Calculated properties

Formula, System, Theory, Remark, Result
glassy Zr2Al2O7, "reaction Zr-O + NH3 → Zr-NH2 + H-O of one molecule with one Zr-O bond, for one 2.17 Å bond chosen as representative, with 7 O around the Zr under attack and 1 Al plus 2 Zr around the leaving O, at 97° and 107° to the bond", transition-state theory on r2SCAN+rVV10, "not checked against measurements; a learned potential made the glass; other bonds change too; the search is unsure in glasses with a metal; includes the molecule's move from another atom, where it may react more easily; rough, as the saddle's unstable mode wasn't resolved; the attacked bond doesn't fully break; no tunnelling or back reaction", decadic logarithm of the rate coefficient in s⁻¹ for a molecule in the site neighbouring the bond at 400 °C -2.4; decadic logarithm of the rate coefficient in s⁻¹ for a molecule in the site neighbouring the bond at 900 °C 4.1
inward migration of nitrogen at the stepped (321) surface of molybdenum, "most weakly bound N adatom at a coverage of 5.4 atoms/nm² (3 per cell), the rest remaining adsorbed, from its most stable surface site to its most stable subsurface site within 2.15 Å of the surface", BEEF-vdW + harmonic transition-state theory on rescaled rev-vdW-DF2 geometries and vibrations, "not checked against measurements; a whole plane shifted sideways, so it may depend on the slab's size; the highest saddle may be that of a move along the surface; the saddle leads to a state with another adatom moved", decimal logarithm of the rate constant k in reciprocal seconds at 200 °C -6.0; decimal logarithm of the rate constant k in reciprocal seconds at 300 °C -2.7; decimal logarithm of the rate constant k in reciprocal seconds at 400 °C -0.4
glassy Y2Si2O7, "reaction Si-O + HF → Si-F + H-O of one molecule with one Si-O bond, for one 1.57 Å Si–O bond chosen for a low-energy transition state, attacked Si bonded to 4 O, leaving O bonded to 1 Si and 2 Y at 125° and 140° to that bond", transition-state theory on r2SCAN+rVV10, "not checked against measurements; a learned potential made the glass; other bonds change too; may be several orders of magnitude too high; the search is unsure in glasses with a metal; the highest of 2 saddles; includes the molecule's move from another atom, where it may react more easily; the attacked bond doesn't fully break; no tunnelling or back reaction", decadic logarithm of the rate coefficient in s⁻¹ for a molecule in the site neighbouring the bond at 25 °C 9.2
inward diffusion of S at the ferromagnetic Co(0001) surface, "2.1 S·nm⁻², most stable surface site → most stable 2.15–4.3 Å subsurface site", rev-vdW-DF2 + harmonic transition-state theory, not checked against measurements; the saddle leads to a state with a displaced host atom, decimal logarithm of the rate constant k in reciprocal seconds at 200 °C -38.1; decimal logarithm of the rate constant k in reciprocal seconds at 300 °C -29.2; decimal logarithm of the rate constant k in reciprocal seconds at 400 °C -23.0
a-Si:H with 10 at.% H (H12Si108 model), "reaction Si-H + NH3 → Si-NH2 + H2 of one molecule with one Si-H bond, at a 1.5 Å bond chosen as representative, where the Si under attack has one H neighbor at 1.50 Å and three Si at 2.33, 2.35 and 2.48 Å, and the leaving H is bound to 1 Si", transition-state theory on r2SCAN+rVV10, not checked against measurements; a learned potential made the glass; other bonds change too; may be several orders of magnitude too high; the highest of 2 saddles; the molecule is no longer intact at the start; no tunnelling or back reaction, decadic logarithm of the rate coefficient in s⁻¹ for a molecule in the site neighbouring the bond at 25 °C 7.1
near-surface diffusion of H deeper into Al/Ru-terminated RuAl(110), "H areal density 1.3 nm⁻², initial state: most stable subsurface site ≤ 2.15 Å deep, final state: most stable site 2.15–4.3 Å deep, no tunneling", r2SCAN+rVV10 + harmonic transition-state theory on rescaled rev-vdW-DF2 geometries and vibrations, not checked against measurements; the slab may have a lower magnetic state, decimal logarithm of the rate constant k in reciprocal seconds at 200 °C 10.7; decimal logarithm of the rate constant k in reciprocal seconds at 300 °C 11.1; decimal logarithm of the rate constant k in reciprocal seconds at 400 °C 11.5
S diffusing outward at the Ru(10-11) surface, "1.5 sulfur atoms per square nanometre, from its most stable site 2.15 to 4.3 Å down to its most stable site on the surface", rev-vdW-DF2 + harmonic transition-state theory, not checked against measurements; a host atom moved far off its site; the saddle leads to a state with a displaced host atom, decimal logarithm of the rate constant k in reciprocal seconds at 200 °C 8.7; decimal logarithm of the rate constant k in reciprocal seconds at 300 °C 9.5; decimal logarithm of the rate constant k in reciprocal seconds at 400 °C 10.0
out-diffusion of H at the C54-TiSi2(131) surface terminated by both Si and Ti, "axes a < b < c, 1.4 H atoms/nm², from its most stable site 2.15 to 4.3 Å deep to that up to 2.15 Å deep, no tunneling", BEEF-vdW + harmonic transition-state theory on rescaled rev-vdW-DF2 geometries and vibrations, not checked against measurements, decimal logarithm of the rate constant k in reciprocal seconds at 200 °C 9.8; decimal logarithm of the rate constant k in reciprocal seconds at 300 °C 10.5; decimal logarithm of the rate constant k in reciprocal seconds at 400 °C 10.9
inward transport of atomic hydrogen at the ZrSi2 (021) facet terminated by silicon, "axes c < a < b, the most weakly bound atom of an adsorbed layer of 9.8 H atoms/nm² (6 per cell), with the others left on the surface, from its most stable site on the surface to that up to 2.58 Å deep, no tunneling", rev-vdW-DF2 + harmonic transition-state theory, not checked against measurements, decimal logarithm of the rate constant k in reciprocal seconds at 200 °C 1.4; decimal logarithm of the rate constant k in reciprocal seconds at 300 °C 3.4; decimal logarithm of the rate constant k in reciprocal seconds at 400 °C 4.8
glassy CaMgSi2O6, "reaction Si-O + HF → Si-F + H-O of one molecule with one Si-O bond, for one 1.62 Å Si–O bond chosen for a low-energy transition state, attacked Si bonded to 4 O, leaving O bonded to 1 Si and 2 Mg at 110° and 120° to that bond", transition-state theory on r2SCAN+rVV10, "not checked against measurements; a learned potential made the glass; other bonds change too; the search is unsure in glasses with a metal; the highest of 2 saddles; includes the molecule's move from another atom, where it may react more easily; the attacked bond doesn't fully break; no tunnelling or back reaction", decadic logarithm of the rate coefficient in s⁻¹ for a molecule in the site neighbouring the bond at 400 °C 12.5; decadic logarithm of the rate coefficient in s⁻¹ for a molecule in the site neighbouring the bond at 900 °C 12.9
diffusion of subsurface F toward the Si-terminated tetragonal MoSi2(112) surface, "F adlayer at 9.7 at./nm² (8 at./cell), only the most weakly held atom starting below the surface, from its energetically preferred site within a depth of 2.15 Å to its preferred surface site", RPBE + harmonic transition-state theory on rescaled rev-vdW-DF2 geometries and vibrations, "not checked against measurements; a whole plane shifted sideways, so it may depend on the slab's size; a lower route may have been missed; rough, as the saddle is mainly a motion of other atoms", decimal logarithm of the rate constant k in reciprocal seconds at 200 °C 6.8; decimal logarithm of the rate constant k in reciprocal seconds at 300 °C 7.9; decimal logarithm of the rate constant k in reciprocal seconds at 400 °C 8.7
glassy ZnSnO3, "reaction Zn-O + H2O → Zn-OH + H-O of one molecule with one Zn-O bond, for cleavage of one typical Zn–O bond of length 2.06 Å, Zn center bound to 5 O, departing O bound to 2 Sn and 2 Zn, angles at O of 104°, 109° and 110° to the bond", transition-state theory on r2SCAN+rVV10, not checked against measurements; a learned potential made the glass; other bonds change too; the search is unsure in glasses with a metal; the highest of 2 saddles; the H passes by way of another atom; a higher saddle may lie on the way; no tunnelling or back reaction, decadic logarithm of the rate coefficient in s⁻¹ for a molecule in the site neighbouring the bond at 400 °C 10.7; decadic logarithm of the rate coefficient in s⁻¹ for a molecule in the site neighbouring the bond at 900 °C 11.9
N migration at Cu(110) (toward the bulk), "N coverage 1.8 atoms/nm², from the most stable surface site to the most stable subsurface site up to 2.15 Å deep", rev-vdW-DF2 + harmonic transition-state theory, this method missed its lab check, decimal logarithm of the rate constant k in reciprocal seconds at 200 °C 6.1; decimal logarithm of the rate constant k in reciprocal seconds at 300 °C 7.3; decimal logarithm of the rate constant k in reciprocal seconds at 400 °C 8.1
glassy Si2N2O, "reaction Si-N + HCl → Si-Cl + H-N of one molecule with one Si-N bond, one site chosen for a low TS energy: bond length 1.72 Å, Si under attack bound to 1 O and 3 N, departing N bound to 3 Si at 87° and 122° from the bond", transition-state theory on r2SCAN+rVV10, not checked against measurements; a learned potential made the glass; may be several orders of magnitude too high; the highest of 2 saddles; the attacked bond doesn't fully break; no tunnelling or back reaction, "decadic logarithm of the rate coefficient in s⁻¹ for a molecule in the site neighbouring the bond at 25 °C 12.0; log10 of the reaction rate per bond in s⁻¹ at 25 °C, in equilibrium with the gas at 1 bar -0.9"
O diffusion from a deeper to a shallower site at Si/Ti-terminated TiSi(210), "axes b < c < a, the most weakly bound atom of an adsorbed layer of 5.1 O atoms/nm² (5 per cell), with the others left on the surface, from its most stable site up to 2.15 Å deep to that on the surface", RPBE + harmonic transition-state theory on rescaled rev-vdW-DF2 geometries and vibrations, not checked against measurements; the saddle leads to a state with a displaced host atom, decimal logarithm of the rate constant k in reciprocal seconds at 200 °C 7.6; decimal logarithm of the rate constant k in reciprocal seconds at 300 °C 8.5; decimal logarithm of the rate constant k in reciprocal seconds at 400 °C 9.2
porous OSG (SiCOH) network of composition Si27C18O45H54 with three Si atoms for every two methyl groups, "reaction Si-O + CH3OH → Si-OCH3 + H-O of one molecule with one Si-O bond, single reaction site picked for a low TS: breaking bond 1.61 Å, first shell of attacked Si 4 O, first shell of leaving O 2 Si, angle at leaving atom 148°", transition-state theory on r2SCAN+rVV10, not checked against measurements; the glass is a bond-switching model; may be several orders of magnitude too high; no tunnelling or back reaction, "decadic logarithm of the rate coefficient in s⁻¹ for a molecule in the site neighbouring the bond at 25 °C -5.4; log10 of the reaction rate per bond in s⁻¹ at 25 °C, in equilibrium with the gas at 1 bar -8.0"
F diffusion from a deeper to a shallower site at Si/Ti-terminated Ti5Si3(0001), "F adlayer at 10.4 at./nm² (5 at./cell), only the most weakly held atom starting below the surface, from its energetically preferred site within a depth of 2.15 Å to its preferred surface site", rev-vdW-DF2 + harmonic transition-state theory, not checked against measurements, decimal logarithm of the rate constant k in reciprocal seconds at 200 °C -13.0; decimal logarithm of the rate constant k in reciprocal seconds at 300 °C -8.5; decimal logarithm of the rate constant k in reciprocal seconds at 400 °C -5.3
carbon-doped oxide (SiCOH) with one CH3 for every three Si (amorphous Si30C10O55H30 model), "reaction Si-O + HBr → Si-Br + H-O of one molecule with one Si-O bond, at one 1.63 Å bond selected for a low product energy, attacked Si coordinated by 3 O and 1 C, leaving O by 2 Si, Si–O–Si angle 151°", transition-state theory on r2SCAN+rVV10, "not checked against measurements; the glass is a bond-switching model; may be several orders of magnitude too high; rough, as the saddle's unstable mode wasn't resolved; no tunnelling or back reaction", "decadic logarithm of the rate coefficient in s⁻¹ for a molecule in the site neighbouring the bond at 25 °C -4.7; log10 of the reaction rate per bond in s⁻¹ at 25 °C, in equilibrium with the gas at 1 bar -13.8"
F in-diffusion at the Ru/Si-terminated CsCl-type RuSi(110) surface, "F coverage 1.4 atoms/nm², from the most stable surface site to the most stable subsurface site up to 2.15 Å deep", BEEF-vdW + harmonic transition-state theory on rescaled rev-vdW-DF2 geometries and vibrations, "not checked against measurements; the shallow and deep sites lie at nearly one depth; rough, as the saddle is mainly a motion of other atoms; the saddle leads to a state with a displaced host atom", decimal logarithm of the rate constant k in reciprocal seconds at 200 °C -44.5; decimal logarithm of the rate constant k in reciprocal seconds at 300 °C -34.6; decimal logarithm of the rate constant k in reciprocal seconds at 400 °C -27.7
hydrogen-free a-SiOC containing 9 at.% carbon (Si42C10O64 cell), "reaction Si-C + HBr → Si-Br + H-C of one molecule with one Si-C bond, at a representative 1.85 Å Si–C bond, with the attacked Si coordinated by 3 O and 1 C, and the leaving C by 4 Si at 106°, 114° and 122° to that bond", transition-state theory on r2SCAN+rVV10, "not checked against measurements; the glass is a bond-switching model; may be several orders of magnitude too high; the highest of 3 saddles; rough, as the saddle's unstable mode wasn't resolved; a higher saddle may lie on the way; the search may have missed a lower form; no tunnelling or back reaction", "decadic logarithm of the rate coefficient in s⁻¹ for a molecule in the site neighbouring the bond at 25 °C -40.2; log10 of the reaction rate per bond in s⁻¹ at 25 °C, in equilibrium with the gas at 1 bar -40.4"
inward diffusion of Cl at the Si-terminated IrSi(011) surface, "axes b < a < c, 1.3 Cl atoms/nm², from its most stable site on the surface to that up to 2.15 Å deep", r2SCAN+rVV10 + harmonic transition-state theory on rescaled rev-vdW-DF2 geometries and vibrations, "not checked against measurements; a whole plane shifted sideways, so it may depend on the slab's size; the saddle leads to a state with a displaced host atom", decimal logarithm of the rate constant k in reciprocal seconds at 200 °C -67.3; decimal logarithm of the rate constant k in reciprocal seconds at 300 °C -53.5; decimal logarithm of the rate constant k in reciprocal seconds at 400 °C -43.8
glassy Si4O5N2, "reaction Si-N + H2 → Si-H + H-N of one molecule with one Si-N bond, one typical 1.71 Å Si–N bond, bonded neighbours: 1 O and 3 N for the target Si, 3 Si for the outgoing N, whose back-bonds lie at 113° and 119° to the bond", transition-state theory on r2SCAN+rVV10, not checked against measurements; a learned potential made the glass; may be several orders of magnitude too high; the attacked bond doesn't fully break; no tunnelling or back reaction, "decadic logarithm of the rate coefficient in s⁻¹ for a molecule in the site neighbouring the bond at 25 °C -34.5; log10 of the reaction rate per bond in s⁻¹ at 25 °C, in equilibrium with the gas at 1 bar -38.8"
glassy HfAl2O5, "reaction Al-O + H2 → Al-H + H-O of one molecule with one Al-O bond, single representative site, bond length 1.79 Å, nearest neighbors 4 O for the attacked Al and 2 Al and 2 Hf for the leaving O, whose other bonds lie at 107°, 109° and 110° to the breaking bond", transition-state theory on r2SCAN+rVV10, not checked against measurements; a learned potential made the glass; other bonds change too; may be several orders of magnitude too high; the search is unsure in glasses with a metal; the attacked bond doesn't fully break; no tunnelling or back reaction, "decadic logarithm of the rate coefficient in s⁻¹ for a molecule in the site neighbouring the bond at 25 °C -4.4; log10 of the reaction rate per bond in s⁻¹ at 25 °C, in equilibrium with the gas at 1 bar -41.2"
glassy SrTiO3, "reaction Ti-O + H2 → Ti-H + H-O of one molecule with one Ti-O bond, single representative site, bond length 1.99 Å, nearest neighbors 5 O for the attacked Ti and 2 Ti and 2 Sr for the leaving O, whose other bonds lie at 86°, 97° and 101° to the breaking bond", transition-state theory on r2SCAN+rVV10, "not checked against measurements; a learned potential made the glass; other bonds change too; may be several orders of magnitude too high; the search is unsure in glasses with a metal; reducing the cations instead may be far more favourable; includes the molecule's move from another atom, where it may react more easily; rough, as the saddle's unstable mode wasn't resolved; no tunnelling or back reaction", decadic logarithm of the rate coefficient in s⁻¹ for a molecule in the site neighbouring the bond at 25 °C -7.9